* Ni₈Ge₃Si₅ (Cm, No. 8): PBEsol volume per atom 12.3 Å3/atom
* Hf2SnSiO8 (I-4m2): PBEsol softest optical mode frequency at q = 0 (negative if unstable) 53.12 1/cm, average electronic part of the relative permittivity 4.378, n_avg (long-wavelength limit, mean over directions) 2.092, refractive index difference ne − no 0.128
* LuGa₂AlO₆ (R3, No. 146): PBEsol electron band mass 0.32 m_0
* hexagonal WSi2 (P6422): PBEsol theoretical density 9.945 g/cm³, mean NN distance 2.564 angstrom, cell length a 4.583 angstrom, lattice parameter c 6.611 angstrom, mean bond length between the W site and its 10 nearest neighbours 2.618 angstrom [lab value: density 10.12 g/cm³ (CrSi2 type (C40), X-ray density), a = 4.61, c = 6.415 Å (hexagonal C40, metastable phase)]